Calculated properties

| Crystal | Symmetry | Case | Method | Remark | Result |
|---|---|---|---|---|---|
| Lu2SiO5 | #14 | H_O (site 2 of 5), site fraction 1/20 | vdW-DF | - | total magnetization of the cell 1 μ_B; maximum local spin moment 0.268 μ_B |
| La6IrO12 | #148 | neutral V_O (next to 1 Ir), supercell size: 38 atoms | r²SCAN+D3(BJ) | - | total magnetization of the cell 4 μ_B; maximum local spin moment 1.015 μ_B |
| L12 CrPt3 | - | Cu_Cr, site fraction 1/8 | HSE06 | doubtful | total magnetization of the cell 23.21 μ_B |
| Sc3CoAu2 | #123 | Zn_Au, 25% Zn substitution | N12 | doubtful | total magnetization of the cell 0.809 μ_B |
| BaH2Cu3V2O10 | #12 | neutral Vac_Cu (2-fold site), supercell size: 36 atoms | r2SCAN | not the ground state | total magnetization of the cell 7 μ_B; maximum local spin moment 0.885 μ_B |
| CdZnSnSe4 | #82 | Sb_Sn, site fraction 1/5 | r2SCAN | - | total magnetization of the cell 1 μ_B; maximum local spin moment 0.142 μ_B |
| c-Zr3N4 | #220 | Li_Zr, site fraction 1/12 | r²SCAN+rVV10 | doubtful: the cell isn't fully relaxed | total magnetization of the cell 0.771 μ_B; maximum local spin moment 0.113 μ_B |
| LiNbO3-type ZnTiO3 | R3c | Fe substituting for Ti, 1 in 8 | r2SCAN | - | total magnetization of the cell 4 μ_B; maximum local spin moment 3.468 μ_B |
| Al2MnWO8 | #65 | Mg_Al, site fraction 1/4 | r²SCAN+rVV10 | - | total magnetization of the cell 5.003 μ_B; maximum local spin moment 2.565 μ_B |
| SrI4 | #2 | neutral I_i, supercell size: 30 atoms | r2SCAN | - | total magnetization of the cell 1 μ_B; maximum local spin moment 0.325 μ_B |
| Sc3Ga2Al3N8 | P3m1 | neutral Al vacancy (site 3 of 3), 64-atom cell | PBEsol | doubtful: the moment doesn't fit the electron count, so bands are partly filled on this k-mesh | total magnetization of the cell 1.969 μ_B; maximum local spin moment 0.410 μ_B |
| Li2Ti6O13 | #12 | N_O (site 2 of 7), 3.85% N substitution | PBEsol | - | total magnetization of the cell 1 μ_B; maximum local spin moment 0.435 μ_B |
| Rb2Ag2HfS4 | #21 | Nb_Hf, site fraction 1/4 | r2SCAN | - | total magnetization of the cell 1 μ_B; maximum local spin moment 0.588 μ_B |
| Ba2ZrTiO6 | #225 | Sb_Ti, site fraction 1/4 | r2SCAN | doubtful | total magnetization of the cell 0.333 μ_B; maximum local spin moment 0.075 μ_B |
| ordered PbS0.75Se0.25 | #2 | As_Se, site fraction 1/4 | HSE12s | doubtful | total magnetization of the cell 0.000 μ_B; maximum local spin moment 0.000 μ_B |
| In7GaTe4Se4 | #6 | Bi_Te (site 1 of 4), site fraction 1/8 | rVV10 | doubtful: the moment doesn't fit the electron count, so bands are partly filled on this k-mesh | total magnetization of the cell 0.551 μ_B; maximum local spin moment 0.142 μ_B |
| stannite Cu2CdSnSe4 | - | Pd_Cu, site fraction 1/8 | PBEsol | doubtful | total magnetization of the cell 0.223 μ_B; maximum local spin moment 0.071 μ_B |
| CsCrP2S7 | #5 | Sb_S (site 4 of 4), site fraction 1/28 | TASK | - | total magnetization of the cell 13.01 μ_B; maximum local spin moment 3.370 μ_B |
| CaHfSiO5 | #15 | Lu_Ca, 25% Lu substitution | DD-r²SCANH | doubtful | total magnetization of the cell 0.250 μ_B; maximum local spin moment 0.067 μ_B |
| SrPbTi2O6 | #2 | neutral Li_i, supercell size: 40 atoms | r²SCAN+rVV10 | doubtful | total magnetization of the cell 0.000 μ_B; maximum local spin moment 0.000 μ_B |
| chalcopyrite CuGaSe2 | - | Ti_Cu, site fraction 1/8 | vdW-DF2 | doubtful: the moment doesn't fit the electron count, so bands are partly filled on this k-mesh | total magnetization of the cell 2.165 μ_B; maximum local spin moment 1.582 μ_B |
| CuHgSI | Pna21 | neutral Cu-on-S antisite, 32-atom cell | r²SCAN+D4 | - | total magnetization of the cell 1 μ_B; maximum local spin moment 0.095 μ_B |
| Rb3RhH6 | Fm-3m | Ba substituting for Rb (6-fold site), 1 in 12 | WC | doubtful | total magnetization of the cell 0.327 μ_B; maximum local spin moment 0.058 μ_B |
| NaCl | - | neutral V_Cl, supercell size: 32 atoms | r2SCAN | - | total magnetization of the cell 1 μ_B; maximum local spin moment 0.011 μ_B |
| 3C-AlN | - | Hf_Al, 6.25% Hf substitution | PBEsol | doubtful | total magnetization of the cell 0.218 μ_B; maximum local spin moment 0.010 μ_B |
| CrTiHfN3 | P3m1 | neutral Ti vacancy, 24-atom cell | M06-SX | not the ground state | total magnetization of the cell 10 μ_B; maximum local spin moment 2.939 μ_B |
| LiYB4H16 | #111 | neutral V_H (site 2 of 3), supercell size: 44 atoms | r²SCAN+D3(BJ) | - | total magnetization of the cell 1 μ_B; maximum local spin moment 0.311 μ_B |
| Mg2GaAl3O8 | #160 | P_O (next to 3 Al and 1 Mg), site fraction 1/32 | r²SCAN+rVV10 | - | total magnetization of the cell 1 μ_B; maximum local spin moment 0.430 μ_B |
| Be3ZnTe4 | #215 | B_Be, 8.33% B substitution | HISS | - | total magnetization of the cell 1 μ_B; maximum local spin moment 0.281 μ_B |
| ScGa3Al2N6 | #146 | neutral Ga_i, supercell size: 48 atoms | r2SCAN | - | total magnetization of the cell 0.926 μ_B; maximum local spin moment 0.068 μ_B |
| HfSnS3Se | #2 | N_S (site 1 of 3), site fraction 1/12 | rVV10 | - | total magnetization of the cell 0.961 μ_B; maximum local spin moment 0.611 μ_B |
| Cs3ReO4 | #44 | As_O (5-fold site), 6.25% As substitution | r2SCAN | - | total magnetization of the cell 0.999 μ_B; maximum local spin moment 0.628 μ_B |